formula  case  method  remark  E_ads before reaction (negative = bound) [eV]  reaction energy at the most stable site found, from separated reactants to separated products [eV]  reaction energy ΔE, separated reactants → adsorbed products (before desorption) [eV]
α-cristobalite SiO2(101) surface with a single-silanol density of 4.9 nm⁻²  reaction O-Co(C5H5)* + N2H4 → O-Co(NHNH2)* + CpH (co-reactant's ligand exchange; following O-H* + CoCp2 → O-Co(C5H5)* + CpH; the grafted Co is bonded to one O and one OH of the surface), lateral cell area of 1.63 nm²  r2SCAN+rVV10  not checked against measurements; its electronic state is in doubt; the reference surface isn't in its lowest form  -1.66  1.08  -0.76